First-principles data

Ti5Fe2SiC5 [P4/mmm], double counting: fixed, bands: pbesol, kelvin: 600 by PBEsol+DMFT at 600 K with a fixed double counting, paramagnetic -> band gap of the paramagnetic state from DMFT 0.0 eV, DMFT mass enhancement 2.37, coefficient of the T-linear electronic heat capacity per formula unit in DMFT 41.3 mJ/(mol K²), DMFT long-time local moment along one axis in the paramagnetic state, maximum over sites 1.09 μ_B, largest equal-time local moment along one axis in DMFT 1.98 μ_B
orthorhombic CaAgCu2Co2Ge2O12 [Pnnn, #48] by HSE06 -> calculated electronic band gap 1.5 eV
hexagonal ScCo3B2 [P6/mmm, #191], double counting: fixed, kelvin: 600 by r2SCAN+DMFT at 600 K with a fixed double counting, paramagnetic -> band gap of the paramagnetic state from DMFT 0.0 eV, DMFT mass enhancement 1.29
trigonal NiAl3Ge3 [P-3m1, #164] by PBEsol -> density ρ 4.46 g cm⁻³, DOS at EF 0.20 per eV per atom
orthorhombic La2MgPtSe5 [Pnma, #62] by r2SCAN+rVV10 -> calculated smallest valence-to-conduction band separation at the same k-point 1.22 eV
(105)-oriented orthorhombic YThCrCoSi4 surface [Pmmn, #59] by r²SCAN -> E_vac − EF 3.9 eV
ZnCo3N4 [P-43m] by r²SCAN -> E_form 0.2 eV/atom
tetragonal ZnBe2Se3 [I-4m2, #119] by r2SCAN+rVV10 -> density ρ 4.72 g cm⁻³, energy above the lowest-energy combination of other phases 24 meV/atom, cohesive energy 3.81 eV/atom
Ti4GaB7 [Cmmm], no spin by r²SCAN -> density ρ 4.79 g cm⁻³, cohesive energy 6.39 eV/atom, DOS at EF 0.184 per eV per atom
monoclinic SrCaHf2Ta4O12 [P2_1/m, #11] by r2SCANh -> calculated smallest valence-to-conduction band separation at the same k-point 0.45 eV, density ρ 9.30 g cm⁻³, energy above the lowest-energy combination of other phases 35 meV/atom
tetragonal Ti2MoCo4Al [P4/mmm, #123], j: 0.0, double counting: fixed, bands: pbesol, kelvin: 600 by PBEsol+DMFT at 600 K with J = 0 eV and a fixed double counting -> smaller of the magnetic-ion shares of the valence and conduction band edge states in DMFT, taken as 0 when no gap exists or a wide band sets it 0.00 %
trigonal CuPtSe2 [P3m1, #156] by r2SCAN+rVV10 -> volume per atom 20 A^3/atom
orthorhombic aluminum selenide [Cmc2_1, #36], spin-unpolarized by r2SCAN+rVV10 -> density ρ 3.94 g cm⁻³, cohesive energy 4.07 eV/atom; vs measured: Al2Se3 (defect wurtzite, P63mc): density = 3.91 g/cm³; Al2Se3 (phase not stated): cohesive energy = 3.93 eV per atom (heats of formation)
triclinic CuMoF5 [P-1, #2] by r2SCAN+U -> volume per atom 14 A^3/atom
Ti8TaTlSi2C6 [P-3m1] by r²SCAN -> E_form -0.9 eV/atom
tetragonal LiNdCu2O4 [P4_2/mmc, #131] by r²SCAN -> current spin polarization along the optimal direction 0.00 %, maximum altermagnetic spin splitting 0.00 eV, average AM spin splitting 0.000 eV, energy of the lowest non-altermagnetic order relative to the lowest altermagnetic order -33.3 meV per magnetic atom
(311)-oriented orthorhombic Na2MgPb surface [Cmcm, #63] by r²SCAN -> surface energy σ 0.4 J m-2
orthorhombic MnFe6In4AlO18 [Amm2, #38] by r2SCAN+U+rVV10, by a search for non-collinear orders -> net moment μ_net with unconstrained spin directions 0.00 μB per formula unit
monoclinic Mg3IrO5 [C2/m, #12] by r²SCAN -> largest atom-resolved magnetic moment 0.51 μ_B, magnetic polarization J 0.00 T, FM stabilisation energy against the most favourable competing order -6 meV per magnetic atom
LiAu3Al5 [Imm2] by r²SCAN -> density ρ 7.46 g cm⁻³, energy above the lowest-energy combination of other phases 47 meV/atom, cohesive energy 3.76 eV/atom, DOS at EF 0.33 per eV per atom
Ba2Sr2BeO5 [P21/m] by the learned potential PET-MAD, at its own relaxed structure and not DFT's -> MLIP-relaxed volume 20.29 A^3/atom, formation energy from a machine learning potential at its own optimized geometries -2.820 eV/atom, energy relative to competing phases from a machine-learning potential at its own optimized geometries 123 meV/atom
cubic PbTiO3 [Pm-3m], (211) surface by r²SCAN -> surface energy σ 0.8 J m-2
Cu2Be2O5 [P1] by r²SCAN -> density ρ 4.47 g cm⁻³, energy above the lowest-energy combination of other phases 57 meV/atom, cohesive energy 4.90 eV/atom
stannite copper cobalt germanium sulfide by HSEsol -> calculated smallest valence-to-conduction band separation at the same k-point 1.98 eV, calculated energy gap including spin-orbit interaction 1.96 eV, density ρ 4.46 g cm⁻³, energy above the lowest-energy combination of other phases -22 meV/atom; vs measured: density = 4.3747 g/cm³ (tetragonal, X-ray density)